First-principles data

bare W(110), reaction MoOF4 → MoOF3* + F* at a full inhibitor layer of acetylacetone (enol) (bound by Hacac → C5H7O2* + ½ H2; 2.7 per nm²), 1.48 nm² cell; r2SCAN+rVV10 (remark: other bonds change too); Bader charge on the reacting W atom in the transition state 0.77 e; Bader charge on the reacting Mo atom in the transition state 1.63 e; Bader charge on the reacting F atom in the transition state -0.73 e